Calculated properties

monoclinic In$_{3}$Ga$_{2}$Al$_{3}$P$_{8}$ (indium gallium aluminum phosphide) (Cm), Ru$_{\mathrm{Ga}}$ defect (site 1 of 2), 1 in every 4 substituted by hybrid DFT (HSE06) (remark: doubtful: a missing or small moment may come from starting with too little spin, or none) -> calculated maximum gap around the Fermi energy 0.348 eV, calculated energy gap between occupied and unoccupied states 0.000 eV, M$_{tot}$ per cell 0.000 μ_B, maximum spin magnetic moment on a single atom 0.000 μ_B
rhombohedral InGa$_{4}$Al$_{2}$As$_{7}$ (indium gallium aluminum arsenide) (R3m), Al$_{\mathrm{As}}^{0}$ defect (site 1 of 7), 42 atoms per supercell by r2SCAN+D3(BJ) (remark: doubtful) -> calculated maximum gap around the Fermi energy 0.375 eV
zinc-blende BeS by DSH -> calculated maximum gap around the Fermi energy 4.726 eV, calculated energy gap between occupied and unoccupied states 4.726 eV [measured: band gap = 5.5 eV]
monoclinic Al$_{2}$NP (Cm), Si$_{\mathrm{P}}$ defect (site 1 of 2), 1 in every 8 substituted by hybrid DFT (HSE06) -> calculated maximum gap around the Fermi energy 0.589 eV, calculated energy gap between occupied and unoccupied states 0.000 eV
hexagonal KAs$_{4}$O$_{6}$Br (P6/mmm) by HISS -> calculated maximum gap around the Fermi energy 4.815 eV, calculated energy gap between occupied and unoccupied states 4.815 eV
orthorhombic NbCl$_{2}$I$_{2}$ (Immm), I$_{\mathrm{Cl}}^{0}$ defect, 40 atoms per supercell by evGW@r2SCAN -> calculated maximum gap around the Fermi energy 2.267 eV, calculated energy gap between occupied and unoccupied states 2.267 eV
hexagonal FrNiBr$_{3}$ (francium nickel bromide) (P6$_{3}$/mmc) by DD-RSH-CAM -> calculated maximum gap around the Fermi energy 6.088 eV, calculated energy gap between occupied and unoccupied states 6.088 eV, maximum spin magnetic moment on a single atom 1.828 μ_B
tetragonal KNaS (potassium sodium sulfide) (P4/nmm) by evGW0@PBEsol -> calculated maximum gap around the Fermi energy 4.285 eV, calculated energy gap between occupied and unoccupied states 4.285 eV
In5Ga2P5As2 (Cm) by hybrid DFT (HSE06) -> calculated maximum gap around the Fermi energy 0.913 eV, calculated energy gap between occupied and unoccupied states 0.913 eV
monoclinic Pb$_{5}$Cd$_{2}$Se$_{2}$Te$_{5}$ (Cm), S$_{\mathrm{Te}}$ defect (site 4 of 5), 1 in every 15 substituted by DFT (LDA) -> calculated maximum gap around the Fermi energy 0.357 eV, calculated energy gap between occupied and unoccupied states 0.357 eV
tetragonal Fe$_{2}$Ge$_{3}$ (iron germanide) (P-4c2) by hybrid DFT (HSE06) -> calculated maximum gap around the Fermi energy 0.627 eV, calculated energy gap between occupied and unoccupied states 0.627 eV
wurtzite-stannite Ag$_{2}$HgSnSe$_{4}$, Pb$_{\mathrm{Sn}}$ defect, 1 in every 4 substituted by HISS+SOC -> calculated maximum gap around the Fermi energy 0.661 eV, calculated energy gap between occupied and unoccupied states 0.661 eV
monoclinic Cd$_{4}$HgS$_{3}$Te$_{2}$ (Cm), v$_{\mathrm{Cd}}^{0}$ defect (next to 3 S and 1 Te), 30 atoms per supercell by DFT (r2SCAN) (remark: doubtful: the moment doesn't fit the electron count, so bands are partly filled on this k-mesh) -> calculated maximum gap around the Fermi energy 0.576 eV, calculated energy gap between occupied and unoccupied states 0.000 eV
rhombohedral GaAl$_{6}$As$_{6}$Sb (R3m), H$_{\mathrm{i}}^{0}$ defect, 42 atoms per supercell by DFT-PBEsol -> calculated maximum gap around the Fermi energy 0.310 eV, calculated energy gap between occupied and unoccupied states 0.000 eV
rutile TiO$_{2}$ (P4$_{2}$/mnm), Ge$_{\mathrm{O}}$ defect, 1 in every 32 substituted by DFT-PBEsol (remark: doubtful: two programs disagree under PBEsol) -> calculated maximum gap around the Fermi energy 1.974 eV [measured: undoped TiO2 (rutile, P42/mnm): band gap = 3.0 eV (direct)]
tetragonal YGe$_{2}$TaO$_{8}$ (I-4), Li$_{\mathrm{i}}^{0}$ defect, 24 atoms per supercell by DFT (r2SCAN) -> calculated maximum gap around the Fermi energy 3.529 eV, calculated energy gap between occupied and unoccupied states 0.000 eV